Simulation summary

crystal	symmetry	case	functional	remark	result	expt.
HfSSe	P3m1, trigonal	-	PBE+D3(BJ)	-	formation energy -1.52 eV/atom	-
ClGaTe	Pnnm, orthorhombic	2D slab, 1 layer	PBE0@PBE	-	computed Eg (direct) 3.968 eV	-
anduoite (ruthenium diarsenide)	-	(100) surface, 13.7 Å film	PBE	-	electron work function 4.79 eV	-
CNV2	P4/mmm, tetragonal	(110) surface, 6.2 Å film	LDA	-	computed Eg 0.00 eV	-
orthorhombic barium titanium oxide	-	neutral Ba vacancy (V(Ba)), 30-atom cell, from the pure elements	MACE-MPA-0 (machine-learned potential)	-	defect formation energy 8.36 eV	-
IrCoNiSi6 (iridium cobalt nickel silicide)	P3m1, trigonal	(11-20) surface, 5.8 Å film	LDA	doubtful: it includes the strain energy of another functional's geometry	surface energy per unit area 1.88 J m⁻²	-
magnesium aluminum oxide (MgAl2O4)	Imma, orthorhombic	-	HSE03	-	computed maximum gap around the Fermi energy 6.054 eV; computed HOMO-LUMO gap 6.054 eV	-
InGa3Se4 (indium gallium selenide)	Cm, monoclinic	2D slab, 2 layers	HSE06@PBE	doubtful	electron affinity (EA) 4.03 eV	-
CdZnS2 (cadmium zinc sulfide)	P3m1, trigonal	(11-20) surface, 7.9 Å film	r2SCAN	-	surface energy per unit area 0.38 J m⁻²	-
zinc(II) selenide (ZnSe)	-	(110) surface, 12.0 Å film	r2SCAN	doubtful: it includes the strain energy of another functional's geometry	surface energy per unit area 0.42 J m⁻²	surface energy = 0.6 J/m² ((110) face, fracture energy, fracture experiments)
Ir3Al	Pm-3m	neutral Al-on-Ir antisite, 32-atom cell	r2SCAN	-	mean outward displacement of first-shell atoms from the defect site 0.004 angstrom; greatest distance moved by any host atom 0.083 angstrom	-
NiCu5 intermetallic	C2/m, monoclinic	(100) surface, 8.2 Å film	PET-MAD-S 1.6 (machine-learned potential)	-	surface energy per unit area 1.70 J m⁻²	-
zeta-C3Nb4	-	(11-20) surface, 6.2 Å film	PBEsol	-	average nearest-neighbor distance 2.084 angstrom; slab thickness d between the centres of the outermost atoms 4.679 angstrom; shortest interatomic contact 2.029 angstrom	-
AsCdPSn	I212121, orthorhombic	-	PBE	-	V/N 27.7 Å^3/atom	-
Mn2SSe	R-3m, rhombohedral	Br dopant on a Se site (Br(Se)), 1 in 7	PBEsol	doubtful	net spin magnetisation per cell 0.001 Bohr magnetons; maximum atom-resolved spin moment 3.902 Bohr magnetons	-
Hg3Se2Te2Zn	Cm, monoclinic	-	LDA	-	V/N 29.1 Å^3/atom	-
indium(III) phosphide (InP)	-	neutral antisite P on the In sublattice (P(In)), 32-atom cell	PBE	-	mean outward displacement of first-shell atoms from the defect site -0.116 angstrom; greatest distance moved by any host atom 0.116 angstrom	-
Ge2PbSi	R3m, rhombohedral	(11-20) surface, 8.5 Å film	LDA	doubtful	electronic DOS in a window of about ±0.2 eV centered on the Fermi energy 0.237 states/eV per atom	-
LiInSnO4 (lithium indium tin oxide)	Pmc21, orthorhombic	neutral Li vacancy (V(Li)), 28-atom cell, from the pure elements	PET-OMat-S (machine-learned potential)	-	defect formation energy 4.53 eV	-
LiO2Sb	P4mm, tetragonal	-	rev-vdW-DF2	-	computed Eg (direct) 1.769 eV	-
ScGaAl2N4 (scandium gallium aluminum nitride)	Pm, monoclinic	-	r2SCAN	-	mean clamped-ion dielectric constant 5.113; zero-frequency electronic refractive index (directional average) 2.261	-
W2MoS5Se	Cm	-	MACE-MPA-0+D3(BJ) (machine-learned potential)	-	VRH shear modulus G 47.38 GPa; Young's modulus (Voigt–Reuss–Hill average) 116.0 GPa; Poisson's ratio (Hill) 0.224	-
B11 CuTi	-	-	PBE	-	unit-cell edge length a 3.123 angstrom; length of lattice vector c 5.907 angstrom; crystallographic density Dx 6.421 g/cm³; average nearest-neighbor distance 2.603 angstrom; shortest interatomic contact 2.568 angstrom	a = 3.11, c = 5.89 Å (γ, B11); CuTi (amorphous): density = 6.25 g/cm³
lithium zinc thiophosphate (LiZnPS4)	I-4, tetragonal	(100) surface, 8.6 Å film	PBEsol	-	ionization energy 6.25 eV	-
CdSn5O6 (cadmium tin oxide)	Pmm2, orthorhombic	2D slab, 2 layers	LDA	doubtful	ionization energy 3.93 eV	-
Pt3Ni5Si4 (platinum nickel silicide)	P3m1, trigonal	-	PBEsol	-	electronic DOS in a window of about ±0.4 eV centered on the Fermi energy 0.420 states/eV per atom	-
HfTiN2 (hafnium titanium nitride)	P-3m1, trigonal	-	LDA	-	electronic DOS in a window of about ±0.2 eV centered on the Fermi energy 0.416 states/eV per atom; average Fermi velocity 4.249 10⁵ m/s	-
NbVN2 (niobium vanadium nitride)	P-6, hexagonal	-	PBEsol	-	V/N 10.3 Å^3/atom	-
ZnNiTe2 (zinc nickel telluride)	P-3m1, trigonal	-	PBE	doubtful: it includes the strain energy of another functional's geometry	formation energy -0.06 eV/atom	-
silver orthoarsenate (Ag3AsO4)	P-43n, cubic	Sn dopant on an As site (Sn(As)), 1 in 4	PBEsol	doubtful	electronic DOS in a window of about ±0.4 eV centered on the Fermi energy 0.238 states/eV per atom	-
Pt3Ge2 (platinum germanide)	Cmcm, orthorhombic	Bi dopant on a Ge site (Bi(Ge)) (7-fold site), 25% Bi	PBE	-	electronic DOS in a window of about ±0.4 eV centered on the Fermi energy 0.406 states/eV per atom	-
GaAlN2	Pmn21	(100) surface, 6.3 Å film	PET-OMat-S (machine-learned potential)	-	surface energy per unit area 1.93 J m⁻²	-